Simulation summary

When Al on C's site next to N on C's site in C [Fd-3m] (charge -1, Cs symmetry) is calculated with r2SCAN meta-GGA, the mean distance from N to 2 C neighbours (for the defect's N) is 1.411 Å and the net spin moment is 1 μB.